r2SCAN ΔSCF run on zinc(II) selenide (ZnSe), germanium-for-zinc substitution (Ge_{Zn}), charge +2, atom: Se with 1 Ge at 2.41 Å and 3 Zn at 2.57 Å, 2.4 Å from the defect (remark: such values missed their lab check, which had only other elements) finished: Se 3d core-level binding energy shift from the defect-free crystal = 1.33 eV, Se 3d initial-state CLS vs. defect-free bulk = 1.51 eV, final-state term of the Se 3d CLS (referenced to the defect-free bulk) = -0.18 eV
HISS run on near-interface V_O–N complex for a-Al2O3 on ZnO(11-20), 0.5 Å into the ZnO from interface 1 (remark: one site in one model; not checked against measurements) finished: nitrogen binding energy (positive when bound, relative to the free atom) for a charge-conserving reaction at q = +2 = 1.87 eV, nitrogen binding energy (positive when bound, relative to the free atom) for a charge-conserving reaction at q = +1 = 3.41 eV, nitrogen binding energy (positive when bound, relative to the free atom) for a charge-conserving reaction at q = 0 = 4.53 eV, N binding energy relative to the gas-phase atom (positive when bound, E_F midway between the VBM and CBM of ZnO) = 2.60 eV, N binding energy E_b (free-atom reference, positive if bound, E_F at the ZnO CBM) = 6.36 eV
BEEF-vdW on rev-vdW-DF2 geometries run on clean TiN(100) surface, ordered monolayer of the sulfonic acid C8H18O3S (R-SO3H → RSO3* + ½ H2, R = octyl), 3.2 molecules per nm², 2 per cell (remark: not checked against measurements) finished: average reaction energy per adsorbate (uncoated surface and gas as reference, negative = favourable) = -2.88 eV, work function of the bare surface = 3.15 eV
rev-vdW-DF2 run on (10-10) surface of AlN with one OH group bonded to each outermost aluminum and one hydrogen atom to each outermost nitrogen, band of the antisymmetric Al-N stretch of NH bonded to three Al (one mode per cell) at the reacting site after the step O-H* + HfCl4 → O-HfCl3* + HCl, 0.9 nm² cell (remark: the product may have lower forms) finished: harmonic frequency ω = 675 cm-1
HSE06 on r2SCAN geometries run on a-InGaZnO (In:Ga:Zn = 5:1:3), Zn atom (bonded to 4 O; 3.31 Å from the defect) at an O vacancy holding two H (charge +2; as one H on metal and a hydroxyl; the missing O was bonded to 2 In and 2 Zn; nearest metals In at 1.9 Å, Zn at 2.1 Å, Zn at 2.2 Å, In at 2.6 Å and Zn at 3.7 Å) (remark: such values missed their lab check; a learned potential made the glass; the sign means little, as η is near 1) finished: ⁶⁷Zn quadrupole coupling constant (C_Q) = -23.2 MHz
rev-vdW-DF2 with HSE06 band edges run on ordered Ga0.875Al0.125As in F-43m, cubic, boron-for-aluminum substitution (B_{Al}), an ordered alloy, with the pure elements as reservoirs (remark: not checked against measurements) finished: defect formation energy at mid-gap = 1.66 eV, equilibrium charge state for a mid-gap Fermi level = 0.00 e
r2SCAN-D4/SMD//B3LYP-D4 run on aqueous-phase reaction of F⁻ with Si(SiH3)(OH)2-SiH3 (Si cluster model) that breaks the Si-Si bond, 1 further explicit water, etchant at 1 mol/L, associative path (remark: this method missed its lab check; with so few waters the separated reactants lie too high, so the etchant seems too reactive) finished: ΔG_RC relative to isolated reactants (T = 25 °C) = -24.0 kJ/mol, Gibbs free energy of the first transition state (Si-F bond formation) relative to the separated reactants at 25 °C = 0.3 kJ/mol, ΔG for forming the first intermediate, an adduct, from the separate reactants at 25 °C = -13.8 kJ/mol, ΔG(TS2, Si–Si cleavage) vs. separated reactants at 25 °C = -7.9 kJ/mol, relative Gibbs energy ΔG of INT2 (bond cleaved, incoming group bound to the central atom, 25 °C, separated reactants as zero) = -22.2 kJ/mol, ΔG(separated reactants → H-transfer TS3) at 25 °C = -23.9 kJ/mol
optB86b-vdW run on ZrSSe(S-Zr-Se)/ZrSe2 in AbC AbC stacking, ZrSSe on top and its atoms listed from the bottom, sites lettered from the bottom, anions in capitals, strained to a common lattice (remark: not checked against measurements; sensitive to the choice of valence shells) finished: van der Waals gap (distance between facing atomic planes) = 2.952 Å